r2SCAN with HSE06 band edges run on Sr3B2S6 in C2/c, monoclinic, S_B defect finished: ZPL (e⁻ capture at q = 0) = 1.94 eV, Franck-Condon shift dFC for capture of an electron by a center of charge 0 = 0.82 eV, mean phonon energy of the q → q − 1 electron-capture transition with q = 0 = 25 meV, lower limit of the Huang-Rhys parameter for electron capture at q = 0 = 32.5, classical NMP barrier (e⁻ capture, initial charge state 0) = 0.39 eV, PL peak position for radiative electron capture by the 0 charge state = 1.13 eV
r2SCAN+rVV10 with HSE06 band edges run on zincblende indium monoarsenide, Se_As defect, in the growth regime where the defect forms most readily (remark: further charges may be stable) finished: midgap formation energy = -0.26 eV